{"formula": "Re-for-Ta substitution in amorphous Ir45Ta55", "case": "unweighted average over sites", "xc": "r2SCAN", "remark": "not checked against measurements; a learned potential made the glass; only 2 sites gave a value; sites were chosen for an easy hop of the host's atom", "attractive interaction energy with a neighbouring Ta vacancy (negative if repulsive) [eV]": -0.86, "barrier to jump into a neighbouring Ta vacancy [eV]": 1.04}
{"formula": "Pt-for-Ta substitution in amorphous Ir45Ta55", "case": "unweighted average over sites", "xc": "r2SCAN", "remark": "not checked against measurements; a learned potential made the glass; only 2 sites gave a value; sites were chosen for an easy hop of the host's atom", "attractive interaction energy with a neighbouring Ta vacancy (negative if repulsive) [eV]": -0.57, "barrier to jump into a neighbouring Ta vacancy [eV]": 0.29}
{"formula": "Y-for-Ta substitution in amorphous TaB2", "case": "unweighted average over sites", "xc": "PBEsol on r2SCAN geometries", "remark": "not checked against measurements; a learned potential made the glass; sites were chosen for an easy hop of the host's atom", "attractive interaction energy with a neighbouring Ta vacancy (negative if repulsive) [eV]": 0.29, "barrier to jump into a neighbouring Ta vacancy [eV]": 1.33, "ΔEa vs Ta self-diffusion, vacancy hop (barrier difference − binding) [eV]": -0.93}
{"formula": "Rh-for-Ta substitution in amorphous TaC", "case": "unweighted average over sites", "xc": "r2SCAN", "remark": "not checked against measurements; a learned potential made the glass; some hops don't start from their lowest state; sites were chosen for an easy hop of the host's atom", "attractive interaction energy with a neighbouring Ta vacancy (negative if repulsive) [eV]": -0.50, "ΔEa vs Ta self-diffusion, vacancy hop (barrier difference − binding) [eV]": -0.25}
{"formula": "Pd-for-Ta substitution in amorphous Cu50Ta50", "case": "unweighted average over sites", "xc": "RPBE on r2SCAN geometries", "remark": "not checked against measurements; a learned potential made the glass; only 2 sites gave a value; sites were chosen for an easy hop of the host's atom", "attractive interaction energy with a neighbouring Ta vacancy (negative if repulsive) [eV]": -0.08, "barrier to jump into a neighbouring Ta vacancy [eV]": 0.60}
{"formula": "P-for-Ta substitution in amorphous Ta4N", "case": "unweighted average over sites", "xc": "RPBE on r2SCAN geometries", "remark": "not checked against measurements; a learned potential made the glass; some hops differ from the host atom's; some hops don't start from their lowest state; sites were chosen for an easy hop of the host's atom", "attractive interaction energy with a neighbouring Ta vacancy (negative if repulsive) [eV]": -0.46}
{"formula": "Be-for-Ta substitution in amorphous Ta39Al14N47", "case": "unweighted average over sites", "xc": "r2SCAN", "remark": "not checked against measurements; a learned potential made the glass; only 1 site gave a value; sites were chosen for an easy hop of the host's atom", "attractive interaction energy with a neighbouring Ta vacancy (negative if repulsive) [eV]": 0.02, "ΔEa vs Ta self-diffusion, vacancy hop (barrier difference − binding) [eV]": -1.65}
{"formula": "Zn-for-Ta substitution in amorphous Ta4N", "case": "unweighted average over sites", "xc": "RPBE on r2SCAN geometries", "remark": "not checked against measurements; a learned potential made the glass; sites were chosen for an easy hop of the host's atom", "attractive interaction energy with a neighbouring Ta vacancy (negative if repulsive) [eV]": 0.03, "barrier to jump into a neighbouring Ta vacancy [eV]": 0.38, "ΔEa vs Ta self-diffusion, vacancy hop (barrier difference − binding) [eV]": -0.46}
{"formula": "Re on Ta's site in amorphous Cu50Ta50", "case": "mean over sites", "xc": "RPBE on r2SCAN geometries", "remark": "not checked against measurements; a learned potential made the glass; only 1 site gave a value; sites were chosen for an easy hop of the host's atom", "attractive interaction energy with a neighbouring Ta vacancy (negative if repulsive) [eV]": -0.53, "barrier to jump into a neighbouring Ta vacancy [eV]": 1.48}
{"formula": "Pt-for-Ta substitution in amorphous Ta50Si20N30", "case": "unweighted average over sites", "xc": "r2SCAN", "remark": "not checked against measurements; a learned potential made the glass; sites were chosen for an easy hop of the host's atom", "attractive interaction energy with a neighbouring Ta vacancy (negative if repulsive) [eV]": 0.25}
{"formula": "Be on Ta's site in amorphous Cu50Ta50", "case": "mean over sites", "xc": "PBEsol on r2SCAN geometries", "remark": "not checked against measurements; a learned potential made the glass; only 2 sites gave a value; sites were chosen for an easy hop of the host's atom", "attractive interaction energy with a neighbouring Ta vacancy (negative if repulsive) [eV]": -0.39, "barrier to jump into a neighbouring Ta vacancy [eV]": 0.27}
{"formula": "Ge-for-Ta substitution in amorphous Ta50Si20N30", "case": "unweighted average over sites", "xc": "r2SCAN", "remark": "not checked against measurements; a learned potential made the glass; some hops differ from the host atom's; sites were chosen for an easy hop of the host's atom", "attractive interaction energy with a neighbouring Ta vacancy (negative if repulsive) [eV]": 0.33}